We ran DFT-LDA on wz-ZnO with a cation-site Cd concentration of 25% ((0001) film, +3% epitaxial strain, one Zn36Cd12O48 SQS supercell) (remark: not checked against measurements; the gap is narrow, which makes responses unsure) and found that its longitudinal sound speed along c at open circuit is 5.35 km/s.
We ran r2SCAN+rVV10 on wz-Al0.67Sc0.33N with a cation-site La concentration of 8.33% ((0001) film, +1% epitaxial strain, one Al28Sc16La4N48 SQS supercell) (remark: not checked against measurements) and found that its longitudinal sound speed along c at open circuit is 8.08 km/s.